Simulation summary

Formula; Space group; Functional; Absorption cross section per unit volume of a small sphere in water from 400 to 700 nm [μm²/μm³]; Absorption cross section per unit volume of a small sphere in water from 700 to 1350 nm [μm²/μm³]
hexagonal HfCuGa; P6₃mc; r2SCAN; 14; 3.9
tetragonal Ca₂RhAu₃Ge₄; P-4m2; r2SCAN; 25; 5.1
ZrTi2Pd8; C2/m; r2SCAN; 9.8; 4.7
cubic Ni₆Sn₂B; Fm-3m; r2SCAN; 23; 6.4
Mg2Rh5GeSi2; P4/mbm; r2SCAN; 17; 5.5
orthorhombic Y₆Ag₂Zn; Immm; r2SCAN; 23; 5.7
MnRh2Zn; Fm-3m; r2SCAN; 14; 5.0
monoclinic LaAu₁₁Zn; C2/m; r2SCAN; 24; 3.6